Relaxed structures from a DFT study of the reaction Si3H8* → SiH3SiHSiH3* + H* on Si-terminated C54-TiSi2(111) precovered with 15.4 F per nm²

They can include metastable forms and reference structures, such as a clean host or a free molecule. Learned potentials proposed many of the starting structures, and made any amorphous part.

A slab (F21Si48Ti24), relaxed in rev-vdW-DF2 with the first 30 atoms held:
93
Lattice="11.8869 0 0 -3.2621 11.4608 0 0 0 27.5" pbc="T T F"
Si 0.07 2.651 6
Si 6.014 2.651 6
Si 2.945 6.471 6
Si 8.889 6.471 6
Si -0.123 10.292 6
Si 5.82 10.292 6
Si 3.042 1.896 6.934
Si 8.986 1.896 6.934
Si -0.026 5.716 6.934
Si 5.917 5.716 6.934
Si 2.849 9.536 6.934
Si 8.792 9.536 6.934
Ti 5.072 0.384 7.256
Ti 11.016 0.384 7.256
Ti 2.004 4.204 7.256
Ti 7.947 4.204 7.256
Ti -1.065 8.024 7.256
Ti 4.879 8.024 7.256
Ti -0.968 3.448 8.19
Ti 4.975 3.448 8.19
Ti 1.907 7.269 8.19
Ti 7.85 7.269 8.19
Ti -1.162 11.089 8.19
Ti 4.782 11.089 8.19
Si 1.062 1.936 8.512
Si 7.005 1.936 8.512
Si 3.937 5.757 8.512
Si 9.88 5.757 8.512
Si 0.868 9.577 8.512
Si 6.812 9.577 8.512
Si 4.047 1.195 9.385
Si 9.973 1.206 9.431
Si 6.844 4.923 9.423
Si 0.914 5.02 9.432
Si -2.081 8.881 9.434
Si 3.741 8.873 9.392
Si 5.602 7.321 9.532
Si 2.88 3.456 9.675
Si -0.155 7.278 9.677
Si 2.725 11.127 9.712
Si 8.679 11.082 9.695
Si 8.838 3.482 9.767
Si -0.115 10.332 10.639
Si 5.675 10.285 10.558
Si -0.047 2.644 10.71
Si 2.856 6.469 10.672
Si 9.01 6.593 10.653
Si 5.883 2.571 10.763
Ti 2.071 1.185 10.864
Ti 7.975 1.153 11.016
Ti 4.885 4.904 11.071
Ti -1.049 4.956 11.075
Ti 1.886 8.83 11.081
Ti 7.848 8.946 11.094
Si 6.834 6.65 11.413
Ti 10.86 0.214 11.902
Ti 1.796 4.218 11.9
Ti -1.166 8.155 11.896
Ti 4.953 0.278 11.97
Ti 7.65 4.222 11.99
Si 0.765 6.578 12.041
Ti 4.697 7.879 11.953
Si 9.81 2.586 12.215
Si 3.81 2.667 12.179
Si -1.918 10.585 12.168
Si 4.029 10.389 12.254
F 7.313 9.923 12.79
Si 0.784 1.629 12.908
F 5.822 4.833 12.864
Si 7.401 1.514 13.448
F -0.941 4.791 13.35
F 3.74 6.887 13.526
F 9.301 7.756 13.542
F 8.621 5.409 13.649
Si 10.091 6.223 13.635
F 1.88 8.836 13.556
F 0.664 10.922 13.647
Si 0.269 9.252 13.7
F 5.837 1.022 13.812
F 3.956 2.572 13.804
F 1.009 3.069 13.773
F 9.923 2.63 13.864
F 7.251 3.124 13.853
Si 2.757 5.55 13.965
F 5.632 8.295 13.954
Si 5.033 9.786 14.37
F 8.047 0.963 14.818
F 1.67 6.314 14.885
F 3.726 4.908 15.058
F 6.293 10.415 15.1
F -1.392 6.361 15.165
F -0.033 9.127 15.258
F 3.934 9.51 15.478
